Nb5Cr (space group Cmmm), -1.2% biaxial strain in the (010) plane by HSE06 => DOS within ~0.2 eV of E_F 0.967 states/eV per atom, elastic strain energy 2.286 meV/atom, mean biaxial stress (tension positive) -1.956 GPa